Within DFT-PBEsol, monoclinic Ta-Ru-Cu-Pt compound TaRuCu₃Pt (space group Cc) is found to have a ΔH_f of -0.06 eV/atom.
Within DFT (r2SCAN), tetragonal Ag-Zn compound Ag₅Zn₄ (space group I4/mmm) is found to have a ΔH_f of 0.00 eV/atom.
Within PET-MAD-S 1.6 (machine-learned potential), triclinic W-Ru-Ir-Pt compound W₂Ru₄IrPt (space group P1) is found to have a ΔH_f of -0.27 eV/atom.
monoclinic Zn₂Ta₃O₈ (zinc tantalum oxide) (space group C2/m) was studied in MACE-MPA-0 (machine-learned potential), where its ΔH_f equals -2.27 eV/atom.
orthorhombic Mn-Co-Ni compound MnCoNi₂ (space group Pmmm) was studied in DFT-PBEsol, where its ΔH_f equals 0.00 eV/atom.
monoclinic TaPtSe₄ (tantalum platinum selenide) (space group P2/m) was studied in DFT (r2SCAN) (remark: doubtful: it includes the strain energy of another functional's geometry), where its ΔH_f equals -0.57 eV/atom.
Within r²SCAN-L, Cd2AlO4 (space group I4/mmm) (remark: doubtful: it includes the strain energy of another functional's geometry) is found to have a ΔH_f of -1.66 eV/atom.
RbMg4Bi3 (space group P4/mmm) was studied in DFT-PBEsol, where its ΔH_f equals -0.37 eV/atom.
SnPb5S6 (space group P2/m) was studied in mBEEF (remark: doubtful: it includes the strain energy of another functional's geometry), where its ΔH_f equals -0.51 eV/atom.
Within DFT-PBEsol, orthorhombic Co-Pt-Pd-Ni compound Co₃Pt₂PdNi₂ (space group Pmmm) is found to have a ΔH_f of -0.04 eV/atom.
Within DFT (r2SCAN), monoclinic InGaAlSb₃ (indium gallium aluminum antimonide) (space group Cm) is found to have a ΔH_f of -0.24 eV/atom.
trigonal HgMn₅Se₃Te₃ (space group P3m1) was studied in DFT (r2SCAN) (remark: doubtful: it includes the strain energy of another functional's geometry), where its ΔH_f equals -0.60 eV/atom.